According to DFT-r2SCAN, Ge replacing Ga, plus added H, near the interface of an amorphous Al2O3 layer on amorphous InGaZnO4 (d_int = 2.2 Å (in a-InGaZnO4, from interface #1)) (remark: one site in one model; not checked against measurements) has a binding energy with respect to atomic H (positive = exothermic binding) at E_F = E_V of amorphous InGaZnO4 of 4.71 eV, an energy gain on capture of a free H atom (positive if bound), Fermi level at the centre of the a-InGaZnO4 gap of 3.96 eV and a dissociation energy for release of a free H atom, E_F = E_CBM of a-InGaZnO4 of 3.20 eV.
At the DFT-HSE06 level, a Ti substitutional on Hf in monoclinic HfO2 (P21/c, No. 14) (charge -1, spin 1/2, about C1 symmetry, nucleus: Ti with 7 O at 2.03 to 2.32 Å, part of the defect and with the most spin) shows a site spin magnetisation (Voronoi-cell integration) of 0.905 electrons, a N_s↑ − N_s↓ in the atom's PAW sphere of 0.005 electrons, an atomic p spin population ρ_p (PAW sphere) of 0.006 electrons and a d-orbital spin population in the atom's PAW sphere of 0.873 electrons.